perovskite CoRbF3 was studied in BEEF-vdW (remark: the highest polar mode's), where its TO phonon at Γ equals 301 cm⁻¹.